Computed values

Task: estimate the GGA-PBEsol result for a neutral Sn vacancy in SnSb11 [P3m1] (48-atom cell, Sb-rich).
Answer: ΔE_f 1.43 eV

Q: What does DFT-LDA give for the (110) surface of BeGeN2 [I-42d] (7.4 Å film) (remark: doubtful: it includes the strain energy of another functional's geometry)?
A: The surface energy per unit area is 2.72 J m⁻².

Task: estimate the MGGAC result for the (10-10) surface of ThNiAl [P-62m] (6.0 Å film).
Answer: workfunction 2.85 eV

Task: estimate the GGA-PBEsol result for LaY2Mn4Sn4 [Immm, #71].
Answer: formation enthalpy -0.29 eV/atom

Q: What does DFT-LDA give for P substituting for C (site 2 of 5) in SnSi4C5 [Cm] (1 in 15) (remark: doubtful: it includes the strain energy of another functional's geometry)?
A: The energy of substitution is 1.39 eV.

Q: What does GGA-PBEsol give for ruthenium on the iron site in Fe2PtPdSi2 [P4mm, #99] (1 in 8)?
A: The N(E) within ~0.4 eV of E_F is 0.653 states/eV per atom, the spin polarization near the Fermi level is -58.37 %, the net spin magnetic moment per cell is 13.45 Bohr magnetons and the maximum atom-resolved spin moment is 1.923 Bohr magnetons.

Task: estimate the GGA-PBEsol result for a (100)-oriented LaPt3Sb surface [I4mm, #107] (10.4 Å film).
Answer: workfunction 3.78 eV

Q: What does HSE06+D3(BJ) give for a neutral platinum vacancy defect (site 2 of 3) in ZrSnPt3Se10 [P3m1, #156] (45-atom cell, from the pure elements) (remark: doubtful: it includes the strain energy of another functional's geometry)?
A: The ΔE_f is 5.01 eV.

Task: estimate the r²SCAN+rVV10 result for a (100)-oriented Mn2Ga5 surface [P4/mbm, #127] (13.0 Å film).
Answer: workfunction 4.24 eV

Q: What does GGA-PBEsol give for a (010)-oriented Mg2CdTe3 surface [Cc, #9] (6.8 Å film)?
A: The conduction band minimum below the vacuum level is 3.65 eV.

Task: estimate the r²SCAN result for a neutral Ge vacancy (3-fold site) in Ge2SbSe3 [P-1] (36-atom cell).
Answer: N(E) within ~0.4 eV of E_F 0.261 states/eV per atom

Q: What does MACE-MPA-0 (machine-learned potential) give for Sc2TaNbO8 [Immm, #71]?
A: The Hill shear modulus is 86.30 GPa, the polycrystalline Young's modulus (Hill) is 223.2 GPa, the largest normal-mode wavenumber at the simulation cell's Brillouin-zone center is 762.6 cm-1, the Poisson's ratio (Voigt–Reuss–Hill average) is 0.293, the longitudinal sound speed in the polycrystalline material is 7.282 km/s and the polycrystalline shear wave velocity is 3.939 km/s.